DFT results

Compound & Space group & Case & Method & Result & experiment \\
\hline
TaS & P63/mmc & - & r²SCAN & volumetric mass density 11.57 g cm⁻³; energy relative to competing phases 252 meV per atom; E$_{coh}$ 6.25 eV atom⁻¹; total DOS at the Fermi energy 0.57 per eV per atom & TaS (phase not stated): density 9.2 g/cm³ \\
Hf$_3$Nb$_4$Ag & No. 123 & - & r²SCAN & net spin moment 0.00 μB per atom & - \\
wurtz-stannite Li$_2$CdGeO$_4$ & - & - & r²SCAN+rVV10 & formation energy from the elements -1.97 eV atom⁻¹ & - \\
ThMo$_2$Si$_2$C & No. 123 & - & r²SCAN & formation energy from the elements -0.55 eV atom⁻¹ & - \\
uranium difluoride dioxide (UO$_2$F$_2$) & No. 166 & - & r²SCAN & formation energy from the elements -3.47 eV atom⁻¹ & formation enthalpy -3.4163 eV/atom (298.15 K) \\
ordered Na$_3$Hg$_{0.5}$Cd$_{0.5}$ & No. 225 & - & r²SCAN, from the optical spectrum & plasma frequency ω$_p$ of the free electrons 3.94 eV & - \\
Ag2In2SiSe6 & Cc & - & a fit to the RPA's screening (on r²SCAN's bands) & screening parameter μ 1.20 Å⁻¹ & - \\
La$_2$SbBr$_2$ & No. 164 & - & r²SCAN+rVV10 & ω$_p$ (maximum over directions) 3.36 eV; plasma frequency averaged over directions in the layer plane 3.36 eV & - \\
MgMnSeS & No. 129 & - & r²SCAN & conduction-band density of states effective mass 1.87 m_e; lightest principal electron mass 1.04 m_e; m*$_e$ along the heaviest axis 22.24 m_e; splitting between the lowest and next conduction bands at the conduction band minimum 0.30 eV; hole DOS mass 0.85 m_e; minimum eigenvalue of the hole effective-mass tensor 0.26 m_e & - \\
Cs$_3$Ge$_3$BrCl$_8$ & No. 31 & - & r²SCAN+rVV10 & volumetric mass density 3.48 g cm⁻³; energy relative to competing phases 2 meV per atom; E$_{coh}$ 3.32 eV atom⁻¹ & - \\
Ti3Mo3Sn2B & P-62m & - & r²SCAN & volumetric mass density 7.70 g cm⁻³; energy relative to competing phases 26 meV per atom; E$_{coh}$ 5.20 eV atom⁻¹; total DOS at the Fermi energy 0.57 per eV per atom & - \\
TiNbS$_6$ & No. 6 & element: Ti & r²SCAN+U+V (U and V by linear response) & highest r2SCAN+U+V on-site magnetic moment 0.00 Bohr magnetons & - \\
Ti2TaMo4 & R-3m & - & PBEsol & atomic volume 15.6 Å³/atom & - \\
Li3Ni5FeO9 & Imm2 & - & r²SCAN+U & net spin moment 0.17 μB per atom & - \\
Y$_2$B$_3$C$_5$ & No. 38 & - & r²SCAN with the coupling to phonons & Sommerfeld constant γ from r2SCAN 7.29 mJ/(mol K²) & - \\
RbInBr$_2$ & No. 38 & - & Pollmann-Büttner model on r²SCAN+rVV10, with the ions' screening & direct exciton binding energy including phonon screening 0.0800 eV; exciton radius for the direct transition with phonon screening 10.0 Å & - \\